- tetragonal Y2CuAu3Ga4 (space group P-4m2): r2SCAN free-carrier plasma frequency 5.56 eV, r.m.s. Fermi speed 7.30 ×10⁵ m/s, ρ0λ product 12.3 ×10⁻¹⁶ Ω m², plasma frequency along the direction where it is lowest 5.12 eV, ħω_p (max) 5.77 eV, resistivity–mean free path product along the best axis 11.1 ×10⁻¹⁶ Ω m²
- orthorhombic LaMn2SiC (space group Cmcm): r2SCAN free-carrier plasma frequency 1.64 eV, r.m.s. Fermi speed 2.03 ×10⁵ m/s, ρ0λ product 40.9 ×10⁻¹⁶ Ω m², plasma frequency along the direction where it is lowest 0.98 eV, ħω_p (max) 2.25 eV, resistivity–mean free path product along the best axis 23.8 ×10⁻¹⁶ Ω m²
- tetragonal Hf2NbRu3 (space group P4/mmm): r2SCAN free-carrier plasma frequency 3.74 eV, r.m.s. Fermi speed 3.86 ×10⁵ m/s, ρ0λ product 15.8 ×10⁻¹⁶ Ω m², plasma frequency along the direction where it is lowest 2.63 eV, ħω_p (max) 4.19 eV, resistivity–mean free path product along the best axis 12.9 ×10⁻¹⁶ Ω m²
- tetragonal La2Pt4CuSn3 (space group P-4m2): r2SCAN free-carrier plasma frequency 4.01 eV, r.m.s. Fermi speed 5.35 ×10⁵ m/s, ρ0λ product 17.6 ×10⁻¹⁶ Ω m², plasma frequency along the direction where it is lowest 2.53 eV, ħω_p (max) 4.57 eV, resistivity–mean free path product along the best axis 13.6 ×10⁻¹⁶ Ω m²
- monoclinic Sr2Mg3In2 (space group C2/m): r2SCAN free-carrier plasma frequency 3.99 eV, r.m.s. Fermi speed 6.03 ×10⁵ m/s, ρ0λ product 20.1 ×10⁻¹⁶ Ω m², plasma frequency along the direction where it is lowest 3.07 eV, ħω_p (max) 4.67 eV, resistivity–mean free path product along the best axis 15.4 ×10⁻¹⁶ Ω m²
- orthorhombic ZrNiPt (space group Cmcm): r2SCAN free-carrier plasma frequency 3.73 eV, r.m.s. Fermi speed 3.49 ×10⁵ m/s, ρ0λ product 13.8 ×10⁻¹⁶ Ω m², plasma frequency along the direction where it is lowest 3.07 eV, ħω_p (max) 4.05 eV, resistivity–mean free path product along the best axis 12.0 ×10⁻¹⁶ Ω m²
- orthorhombic NbMoC (space group Fdd2): r2SCAN free-carrier plasma frequency 4.06 eV, r.m.s. Fermi speed 4.28 ×10⁵ m/s, ρ0λ product 13.6 ×10⁻¹⁶ Ω m², plasma frequency along the direction where it is lowest 3.42 eV, ħω_p (max) 4.52 eV, resistivity–mean free path product along the best axis 11.2 ×10⁻¹⁶ Ω m²
- tetragonal Ta2VGa2 (space group P4/mbm): r2SCAN free-carrier plasma frequency 3.46 eV, r.m.s. Fermi speed 4.36 ×10⁵ m/s, ρ0λ product 18.9 ×10⁻¹⁶ Ω m², plasma frequency along the direction where it is lowest 3.20 eV, ħω_p (max) 3.94 eV, resistivity–mean free path product along the best axis 14.0 ×10⁻¹⁶ Ω m²
- monoclinic Ca3Ag4Al7 (space group C2/m): r2SCAN free-carrier plasma frequency 3.99 eV, r.m.s. Fermi speed 5.77 ×10⁵ m/s, ρ0λ product 19.4 ×10⁻¹⁶ Ω m², plasma frequency along the direction where it is lowest 3.26 eV, ħω_p (max) 4.99 eV, resistivity–mean free path product along the best axis 13.5 ×10⁻¹⁶ Ω m²
- YPt4Zn8 (space group I4/mmm): r2SCAN free-carrier plasma frequency 5.35 eV, r.m.s. Fermi speed 6.88 ×10⁵ m/s, ρ0λ product 12.4 ×10⁻¹⁶ Ω m², plasma frequency along the direction where it is lowest 4.37 eV, ħω_p (max) 5.77 eV, resistivity–mean free path product along the best axis 11.0 ×10⁻¹⁶ Ω m²
- SrHfZrIr2 (space group I-4m2): r2SCAN free-carrier plasma frequency 3.30 eV, r.m.s. Fermi speed 3.69 ×10⁵ m/s, ρ0λ product 19.0 ×10⁻¹⁶ Ω m², plasma frequency along the direction where it is lowest 3.05 eV, ħω_p (max) 3.75 eV, resistivity–mean free path product along the best axis 14.5 ×10⁻¹⁶ Ω m²
- hexagonal Nb4ZnGaC2 (space group P-6m2): r2SCAN free-carrier plasma frequency 3.30 eV, r.m.s. Fermi speed 4.01 ×10⁵ m/s, ρ0λ product 20.0 ×10⁻¹⁶ Ω m², plasma frequency along the direction where it is lowest 1.80 eV, ħω_p (max) 3.83 eV, resistivity–mean free path product along the best axis 15.0 ×10⁻¹⁶ Ω m²
- B2 nickel monoaluminide: r2SCAN free-carrier plasma frequency 7.34 eV, r.m.s. Fermi speed 7.83 ×10⁵ m/s, ρ0λ product 7.27 ×10⁻¹⁶ Ω m²
- hexagonal BaHf3N4 (space group P63/mmc): r2SCAN free-carrier plasma frequency 5.12 eV, r.m.s. Fermi speed 7.18 ×10⁵ m/s, ρ0λ product 14.2 ×10⁻¹⁶ Ω m², plasma frequency along the direction where it is lowest 4.48 eV, ħω_p (max) 5.41 eV, resistivity–mean free path product along the best axis 12.5 ×10⁻¹⁶ Ω m²
- monoclinic CaLa2Y3Te6 (space group C2/m): r2SCAN+rVV10 free-carrier plasma frequency 3.32 eV, r.m.s. Fermi speed 4.92 ×10⁵ m/s, ρ0λ product 23.7 ×10⁻¹⁶ Ω m², plasma frequency along the direction where it is lowest 2.51 eV, ħω_p (max) 3.93 eV, resistivity–mean free path product along the best axis 18.0 ×10⁻¹⁶ Ω m²
- hexagonal Mg6PdSb2 (space group P-62m): r2SCAN free-carrier plasma frequency 3.81 eV, r.m.s. Fermi speed 5.04 ×10⁵ m/s, ρ0λ product 18.6 ×10⁻¹⁶ Ω m², plasma frequency along the direction where it is lowest 3.57 eV, ħω_p (max) 3.93 eV, resistivity–mean free path product along the best axis 17.8 ×10⁻¹⁶ Ω m²